Task: estimate the DFT-HSE06 result for Cl on the S site in CoAsS (space group Pmn2₁) (remark: further charges may be stable).
Answer: transition level above valence band (+1/0) 0.45 eV and transition level below conduction band (+1/0) 0.37 eV